Computed values

Compound; Symmetry; Functional; Shear modulus [GPa]; Modulus of elasticity [GPa]
Rb2HfS3; Pnma; r2SCAN+rVV10; 12; 31
CaCoRuO5; P-1; DFT (r2SCAN); 56; 146
HgInPSe; R3m; r2SCAN+rVV10; 23; 61
TlTeI3; P1; r2SCAN+rVV10; 4; 12
Cu2InBS4; I-4; DFT (r2SCAN); 39; 103
Ca5B3N6; Im-3m; DFT (r2SCAN); 45; 116
KCa3Pd8; R3m; DFT (r2SCAN); 38; 101
Ti4Zn2O; Fd-3m; DFT (r2SCAN); 72; 187